Simulation summary

crystal, symmetry, case, method, lowest optical phonon at the zone centre (negative if imaginary) [cm⁻¹]
MgSc3Pd2, P4/mmm, -, r2SCAN, 79.74
NbB₃, R-3m, on the lattice of MoB3, r2SCAN, 244.3
SnGe7C4, P3m1, +0.5% uniaxial strain along [11-20], PBEsol, 41.20
CsRb₂NbSe₃Te, Cm, +1% uniaxial strain along [010], PET-OMat-S (machine-learned potential), 30.51